BaAg$_3$Sn [I4mm, #107], Cu-on-Ag substitution (Cu$_\text{Ag}$) (5-fold site), 1 in 15 by r²SCAN => DOS near E$_F$ (about ±0.4 eV) 0.408 states/eV per atom
ReAgF$_6$ [R$\bar{3}$, #148], neutral F-site vacancy (V$_\text{F}$), 32-atom cell by PBEsol => DOS near E$_F$ (about ±0.4 eV) 0.442 states/eV per atom, spin polarization near E$_F$ 99.50 %, net μ$_{spin}$ per cell 9 μ_B, max. atomic spin moment m$_s$ 1.305 μ_B
Zn$_8$N$_4$H$_3$F [C222, #21] by HSE06 => volume 10.6 Å³ per atom
Zr3Mo3N4 [R32], Ta substituting for Zr, 1 in 12 by r²SCAN => substitutional energy 1.07 eV